Computed values

Crystal & Symmetry & System & Method & Remark & Energy of substitution [eV] \\
\hline
tialite (Al$_2$TiO$_5$) & - & Sn at the Al position (Sn$_\text{Al}$), substituted fraction x = 1/12 & MACE-MPA-0 (machine-learned potential) & - & 4.22 \\
orthorhombic GaAlPAs & Pmm2 & Zn at the Al position (Zn$_\text{Al}$), substituted fraction x = 1/8 & vdW-DF & doubtful: it includes the strain energy of another functional's geometry & 1.35 \\
tetragonal intermetallic MgY$_4$Ga$_3$ & P4/mmm & Cd at the Mg position (Cd$_\text{Mg}$), substituted fraction x = 1/4 & PET-OMAD-S (machine-learned potential) & - & -0.53 \\
cubic sodium platinum oxide (NaPt$_3$O$_4$) & Pm$\bar{3}$n & C at the O position (C$_\text{O}$), substituted fraction x = 1/16 & PBEsol & - & 2.61 \\
rhombohedral Sc$_7$BCl$_{12}$ & R$\bar{3}$ & Mg at the Sc position (Mg$_\text{Sc}$) (next to 6 Cl), substituted fraction x = 1/14 & r2SCAN+D3(BJ)-ATM & - & 0.17 \\
Y4CS3 & I4/mmm & N substituting for S (site 1 of 2), 1 in 12 & r2SCAN+rVV10 & - & 1.62 \\
Sr6TiO8 & Fm-3m & Sc substituting for Sr, 1 in 12 & MACE-MPA-0 (machine-learned potential) & - & -0.90 \\
cubic intermetallic Co$_2$FeAl & Fm$\bar{3}$m & W at the Co position (W$_\text{Co}$), substituted fraction x = 1/16 & LDA & doubtful: it includes the strain energy of another functional's geometry & 1.58 \\
Cu2CdSiS3Te & Cm & As substituting for S (site 1 of 2), 1 in 12 & PBEsol+D3(BJ) & doubtful: it includes the strain energy of another functional's geometry & 1.79 \\
tetragonal intermetallic FeGa$_4$Al & I4/mcm & Cd at the Al position (Cd$_\text{Al}$), substituted fraction x = 1/4 & r2SCAN & doubtful: it includes the strain energy of another functional's geometry & 1.15 \\
cubic intermetallic LaPt$_4$Ag & F$\bar{4}$3m & Ni at the Pt position (Ni$_\text{Pt}$), substituted fraction x = 1/16 & PBEsol & - & 0.58 \\
AuCu4Sn3 & Pmm2 & Ag substituting for Au, 1 in 4 & r2SCAN+SOC & doubtful: it includes the strain energy of another functional's geometry & 0.37 \\
Sc6ZnTe2 & P-62m & Hf substituting for Sc (12-fold site), 1 in 18 & r2SCAN+SOC & doubtful: it includes the strain energy of another functional's geometry & 0.34 \\
tetragonal Bi$_2$O$_2$Se & I4/mmm & Fe at the Bi position (Fe$_\text{Bi}$), substituted fraction x = 1/10 & r2SCAN & - & 0.70 \\
monoclinic cadmium mercury telluride (CdHg$_4$Te$_5$) & Cm & Ga at the Hg position (Ga$_\text{Hg}$) (site 2 of 2), substituted fraction x = 1/12 & LDA & doubtful & 0.21 \\
trigonal In$_4$Ga$_2$Te$_3$Se$_3$ & P3m1 & P at the Te position (P$_\text{Te}$) (site 3 of 3), substituted fraction x = 1/9 & LDA & doubtful: it includes the strain energy of another functional's geometry & 0.97 \\
hexagonal Co$_3$N & - & Al at the Co position (Al$_\text{Co}$), substituted fraction x = 1/18 & SOGGA & doubtful: it includes the strain energy of another functional's geometry & -0.75 \\
tetragonal intermetallic FeNiGa$_2$ & P4/mmm & Zn at the Ga position (Zn$_\text{Ga}$), substituted fraction x = 1/16 & PBEsol & - & 0.26 \\
L10 NbIr & - & Na at the Nb position (Na$_\text{Nb}$), substituted fraction x = 1/16 & r2SCAN-L & doubtful: it includes the strain energy of another functional's geometry & 2.47 \\
rhombohedral indium aluminum telluride (InAlTe$_3$) & R3m & Ga at the Al position (Ga$_\text{Al}$), substituted fraction x = 1/7 & MACE-MPA-0 (machine-learned potential) & doubtful: it includes the strain energy of another functional's geometry & 0.04 \\
CaGe2O5 & P-1 & Re substituting for Ca, 1 in 4 & r2SCAN+rVV10 & - & 9.78 \\
chalcopyrite CdGeAs2 & I-42d & Mo substituting for Cd, 1 in 8 & AM05 & doubtful: it includes the strain energy of another functional's geometry & 2.10 \\
tetragonal intermetallic Mg$_4$Au$_5$Cu & P4/mmm & Cd at the Mg position (Cd$_\text{Mg}$) (8-fold site), substituted fraction x = 1/16 & r2SCAN+SOC & doubtful: it includes the strain energy of another functional's geometry & 0.81 \\
tetragonal intermetallic Ti$_2$Ag & I4/mmm & Ca at the Ti position (Ca$_\text{Ti}$), substituted fraction x = 1/18 & PBEsol & - & 1.61 \\